We ran DFT-r2SCAN on an O atom (bonded to 1 Ga and 2 Zn; 3.55 Å from the defect) at interstitial H (charge +1; as a hydroxyl; nearest metals Ga at 2.3 Å, Zn at 2.6 Å, In at 2.6 Å, Zn at 3.1 Å and Zn at 3.4 Å) in low-density amorphous InGaZnO₄ (5.24 g/cm³) (remark: such values missed their lab check; a learned potential made the glass) and found that its ¹⁷O quadrupolar coupling constant C_Q is 5.02 MHz and its EFG tensor asymmetry is 0.51.